Formula & Space group & Case & Theory & Remark & Square-wire resistivity at 295 K (5 nm wide) [μΩ cm] & Square-wire resistivity at 295 K (10 nm wide) [μΩ cm] & Square-wire resistivity at 295 K (20 nm wide) [μΩ cm] & Square-wire resistivity at 295 K (50 nm wide) [μΩ cm] \\
\hline
B2 ScAg & Pm-3m & averaged over orientations, single crystal with fully diffuse surfaces & RPBE + a Boltzmann size-effect model & not checked against measurements; its bulk resistivity comes from a calculation that missed its lab check & 40.4 & 28.8 & 23.3 & 20.2 \\